Simulation summary

gaseous Hdmap⁺, doublet, cation of: 1-dimethylamino-2-propanol by ωB97X-D3(BJ) => zero point energy (ZPE) 4.957 eV
gaseous Nb(NH2)2, name: diamidoniobium by ωB97X-D3(BJ) => zero point energy (ZPE) 1.313 eV, lowest harmonic vibrational frequency 134 cm-1, highest vibrational frequency in the harmonic approximation 3652 cm-1
gaseous SiHBr2I⁻, doublet, anion of: dibromoiodosilane by ωB97X-D3(BJ) => zero point energy (ZPE) 0.299 eV, lowest harmonic vibrational frequency 52 cm-1, highest vibrational frequency in the harmonic approximation 2189 cm-1
gaseous Mo(NH2)3⁺, triplet, cation of: triamidomolybdenum by ωB97X-D3(BJ) => zero point energy (ZPE) 2.084 eV
gaseous TaO2Br, name: bromodioxotantalum by ωB97X-D3(BJ) => zero point energy (ZPE) 0.180 eV
gaseous RhF, name: rhodium monofluoride by ωB97X-D3(BJ) => zero point energy (ZPE) 0.033 eV, harmonic wavenumber (ωe) 535 cm-1
gaseous WF5(OEt), name: ethoxopentafluorotungsten by ωB97X-D3(BJ) => zero point energy (ZPE) 2.270 eV
gaseous CoClBr2⁻, quartet, anion of: dibromochlorocobalt by ωB97X-D3(BJ) => zero point energy (ZPE) 0.068 eV